Simulation summary

We ran r2SCAN+rVV10 with HSE06 band edges on MoSTe on PdSe2 (remark: this method failed a lab check: barrier for holes) and found that its hole barrier from the lower sheet into the upper is -1.111 eV.
When a vertical HfS₃/GaS heterostructure of monolayers is calculated with r2SCAN+rVV10 with HSE06 band edges (remark: this method failed a lab check: barrier for holes), the hole barrier from the lower sheet into the upper is -0.256 eV.
We ran r2SCAN+rVV10 with HSE06 band edges on a vertical SnS/MoS₂ heterostructure of monolayers (remark: this method failed a lab check: barrier for holes) and found that its hole barrier from the lower sheet into the upper is -0.988 eV.
When a vertical SnS/ZrSe₂ heterostructure of monolayers is calculated with r2SCAN+rVV10 with HSE06 band edges (remark: unreliable, as it has next to no gap; this method failed a lab check: barrier for holes), the hole barrier from the lower sheet into the upper is -0.497 eV.
We ran r2SCAN+rVV10 with HSE06 band edges on WTeS on Mo0.5W0.5Te2 (remark: this method failed a lab check: barrier for holes) and found that its hole barrier from the lower sheet into the upper is 1.028 eV.
We ran r2SCAN+rVV10 with HSE06 band edges on ZrSe3 on HfS2 (remark: this method failed a lab check: barrier for holes) and found that its hole barrier from the lower sheet into the upper is -1.049 eV.
When a vertical GeBi₂Te₄/GaS heterostructure of monolayers is calculated with r2SCAN+rVV10 with HSE06 band edges (remark: this method failed a lab check: barrier for holes), the hole barrier from the lower sheet into the upper is -1.448 eV.
When a vertical WSeS/SnS heterostructure of monolayers is calculated with r2SCAN+rVV10 with HSE06 band edges (remark: this method failed a lab check: barrier for holes), the hole barrier from the lower sheet into the upper is 0.723 eV.